First-principles data

| Formula | Symmetry | Case | Method | Remark | Result |
|---|---|---|---|---|---|
| SrMg2Zn2Ge2 | R-3m | Au substituting for Zn, 1 in 8 | r2SCAN | doubtful | near-Fermi-level density of states (DOS, window half-width ≈ 0.4 eV) 0.202 states/eV per atom |
| Nb3Te4 | P63/m | Mn substituting for Nb, 1 in 18 | PBEsol | - | substitution energy E_sub 1.23 eV |
| orthorhombic SnSi3CGe3 | Amm2 | Bi_{Si} (4-fold site), 1 of 12 replaced | PET-OMAD-S (machine-learned potential) | - | substitution energy E_sub -0.29 eV |
| hexagonal SrLiP | P-6m2 | Lu_{Sr}, 1 of 8 replaced | optPBE-vdW | doubtful: the moment doesn't fit the electron count, so bands are partly filled on this k-mesh | calculated largest Eg near the Fermi energy 0.411 eV; calculated E_LUMO − E_HOMO 0.000 eV |
| hexagonal SnTi3 | - | Pb_{Sn}, 1 of 6 replaced | r2SCAN | - | lattice parameter a 5.903 Å; c 4.759 Å; average of the 12 shortest interatomic distances from the doping site 2.973 Å; lattice volume change on a per-atom basis 0.525 % |
| (1 0 0) trirutile-type NiSb2O6 surface | - | film thickness 7.0 Å | HISS | doubtful: it includes the strain energy of another functional's geometry | surface energy σ 1.54 J m-2 |
| monoclinic ordered Sn0.5Si0.5Pb2 | Cm | - | PBEsol | - | near-Fermi-level density of states (DOS, window half-width ≈ 0.4 eV) 0.237 states/eV per atom |
| tetragonal GaIn2As2Sb | I-4m2 | - | r2SCAN+rVV10+SOC | doubtful: it includes the strain energy of another functional's geometry | formation enthalpy -0.27 eV atom⁻¹ |
| cubic Mo5Ta3 | Im-3m | Ta_{Mo} (q = 0) (next to 8 Mo), 32-site supercell | PBEsol | - | near-Fermi-level density of states (DOS, window half-width ≈ 0.4 eV) 0.577 states/eV per atom |
| (10-11) rhombohedral BiCaBaBr surface | R-3m | film thickness 13.5 Å | HISS | doubtful: it includes the strain energy of another functional's geometry | surface energy σ 0.45 J m-2 |
| triclinic GaAuBrI3 | P1 | - | rev-vdW-DF2 | - | mean atomic volume 36.7 Å³ per atom |
| (1 0 0) tetragonal TiCs2Br5I surface | I4mm | film thickness 11.5 Å | LDA | doubtful: it includes the strain energy of another functional's geometry | surface energy σ 0.14 J m-2 |
| (11-20) hexagonal Ta2CN surface | P-6m2 | film thickness 7.4 Å | MS1 | doubtful: it includes the strain energy of another functional's geometry | surface energy σ 2.83 J m-2 |
| (11-20) trigonal MoNbN surface | P3m1 | film thickness 6.2 Å | MS0 | doubtful: it includes the strain energy of another functional's geometry | surface energy σ 2.13 J m-2 |
| tetragonal CoRh5Mg2B2 | P4/mbm | Zn_{Mg}, 1 of 8 replaced | r2SCAN | - | lattice parameter a 9.311 Å; c 2.893 Å; average of the 15 shortest interatomic distances from the doping site 2.809 Å; lattice volume change on a per-atom basis -0.344 % |
| (1 0 0) orthorhombic Mg3S2Se surface | Immm | film thickness 9.3 Å | MACE-MPA-0 (machine-learned potential) | - | surface energy σ 0.74 J m-2 |